tetragonal Al<sub>2</sub>MoRh<sub>3</sub> (space group P4/mmm) / RPA@r2SCAN / formation energy: -0.78 eV per atom
La6In2NO (space group Fm-3m) / LDA / formation energy: -1.32 eV per atom
Ca2SiGeO6 (space group Fm-3m) / MACE-MPA-0 (machine-learned potential) / formation energy: -2.63 eV per atom
monoclinic Al<sub>2</sub>InMg<sub>2</sub>Rh (space group C2/m) / PBEsol / formation energy: -0.31 eV per atom
CaAu2P (space group Cm) / HSE06 / formation energy: -0.61 eV per atom
Z-phase CrNNb / HSE06 / formation energy: -0.53 eV per atom
rhombohedral GeMg<sub>3</sub>Rh<sub>3</sub> (space group R-3m) / mBEEF / formation energy: -0.65 eV per atom
tetragonal InMgSc<sub>2</sub> (space group P4/mmm) / LDA / formation energy: -0.35 eV per atom
hR24-B<sub>3</sub>W (space group R-3m) / vdW-DF / formation energy: -0.29 eV per atom
rhombohedral Nb<sub>2</sub>RuTi<sub>2</sub> (space group R-3m) / HSE06 / formation energy: -0.25 eV per atom
orthorhombic MoNZr<sub>2</sub> (space group Immm) / PBEsol / formation energy: -0.75 eV per atom
monoclinic Pb<sub>3</sub>SSe<sub>3</sub>Sn (space group Cm) / PBEsol / formation energy: -0.52 eV per atom
Ta3C2P (space group P63/mmc) / PET-MAD-S 1.6 (machine-learned potential) / formation energy: -0.80 eV per atom
orthorhombic Ag<sub>2</sub>F<sub>5</sub>In (space group Immm) / PBEsol / formation energy: -1.66 eV per atom
SrCa3Zn2 (space group P4/mmm) / PET-OMAD-S (machine-learned potential) / formation energy: -0.14 eV per atom
trigonal Ge<sub>2</sub>YZn<sub>2</sub> (space group P-3m1) / MACE-MPA-0 (machine-learned potential) / formation energy: -0.40 eV per atom
cubic Ba<sub>2</sub>GaO<sub>6</sub>Sb (space group Fm-3m) / r2SCAN / formation energy: -2.48 eV per atom
triclinic SSe<sub>5</sub>Te<sub>2</sub>W<sub>4</sub> (space group P1) / r2SCAN+D3(BJ) / formation energy: -0.51 eV per atom
orthorhombic Ba<sub>3</sub>N<sub>3</sub>Ta (space group Cmcm) / LDA (remark: doubtful: it includes the strain energy of another functional's geometry) / formation energy: -1.04 eV per atom
monoclinic Pb<sub>3</sub>Te<sub>5</sub>Zn<sub>2</sub> (space group C2/m) / PET-OMAD-S (machine-learned potential) / formation energy: -0.26 eV per atom
monoclinic Be<sub>2</sub>BiGe<sub>2</sub>Sb<sub>3</sub> (space group C2) / HSE06 (remark: doubtful: it includes the strain energy of another functional's geometry) / formation energy: 0.04 eV per atom
MnPd5 (space group Cmmm) / r2SCAN / formation energy: -0.28 eV per atom
trigonal Br<sub>6</sub>RbSnY (space group P312) / r2SCAN+SOC / formation energy: -1.82 eV per atom
NaAlO2 (space group I-42d) / r2SCAN / formation energy: -2.86 eV per atom; vs observed: NaAlO2 (Pna21): formation enthalpy = -1133 kJ/mol (298 K)
monoclinic ClI<sub>2</sub>Y (space group C2/m) / mBEEF (remark: doubtful: it includes the strain energy of another functional's geometry) / formation energy: -2.04 eV per atom
orthorhombic Br<sub>3</sub>ClGeNa<sub>2</sub> (space group Immm) / BEEF-vdW / formation energy: -1.23 eV per atom
tetragonal NOTa<sub>4</sub> (space group I-4m2) / SevenNet-l3i5 (machine-learned potential) / formation energy: -0.90 eV per atom
tetragonal Hf<sub>2</sub>N<sub>2</sub>O (space group I4/mmm) / WC / formation energy: -2.51 eV per atom
In4N2PAs (space group P3m1) / HSE06 / formation energy: 0.08 eV per atom
cubic CuPRu (space group F-43m) / BLYP / formation energy: -0.11 eV per atom
Cs2PdF3Cl (space group Amm2) / HSE06 / formation energy: -2.13 eV per atom
rhombohedral LaNaTe<sub>2</sub> (space group R-3m) / PET-OMat-S+D3(BJ) (machine-learned potential) / formation energy: -1.40 eV per atom